DFT results

compound  symmetry  case  functional  remark  result
Hf2VRu3Si3  Amm2  -  GGA-PBEsol  -  formation energy -0.8 eV/atom
Ag5InAsO6  P312, #149  -  LDA  -  formation energy -0.8 eV/atom
HgInGaSe4  Aem2  at 0.5 GPa  GGA-PBEsol  -  lattice constant a 8.035 Å; lattice constant b 7.952 Å; lattice constant c 11.46 Å; density 6.362 g/cm³; mean distance to the nearest neighbour 2.490 Å; shortest distance from Se to its first shell of neighbours 2.400 Å
Si6GeC5  P31m  +1% biaxial strain in the (0001) plane  HSE06@PBE  -  computed band gap 2.2 eV
Co2OS  R-3m, #166  magnetic ordering: ferromagnetic  LDA  -  magnetic moment 0.6 μB/atom
CsNaH2  R-3m  -  GGA-PBEsol  -  elastic constant C33 35.89 GPa; elastic constant C44 12.35 GPa
Pb2BiTaO6  P4/mmm, #123  -  r²SCAN  -  volume 15 Å³/atom
WMoSe4  -  sheet, +1% biaxial strain in its plane  PBE+SOC  -  ionization potential 5.1 eV
MnCoAs  P4/nmm  +2% biaxial strain in the (001) plane  AM05  doubtful  density of states within about 0.2 eV of the Fermi level 0.381 states/eV per atom; spin polarisation near the Fermi level -15.07 %
CsRbSn2Br6  P4/mmm  -  LDA  doubtful: the gap is so narrow that the bands may be inverted  hole mass (harmonic mean over directions) 0.028 m_e
Ga7P5As2  R3m, #160  (10-10) plane strained biaxially by -1.5%  GGA-PBE  -  volume 21 Å³/atom
bilayer strontium ruthenate (Sr3Ru2O7)  I4/mmm, #139  under uniaxial strain of -4.5% in the [110] direction  GGA-PBEsol  doubtful  magnetic moment 0.1 μB/atom
Ga2AlP2As  P3m1  -  PET-MAD-S 1.6 (machine-learned potential)  -  volume 21 Å³/atom
TiGeO4  Pmmm, #47  under uniaxial strain of +1% in the [100] direction  GGA-PBE  -  hole mass (harmonic mean over directions) 1.734 m_e; energy relative to the unstrained cell 1.132 meV/atom; uniaxial stress, positive in tension 3.648 GPa
NiHfF6  Fm-3m, #225  -  GGA-PBEsol  -  magnetic moment 0.2 μB/atom
Al2CS  P3m1, #156  (11-20) plane strained biaxially by -1.6%  SCAN  doubtful: the k-points may have missed a band edge, or a crossing of bands  electron effective mass 0.37 m_e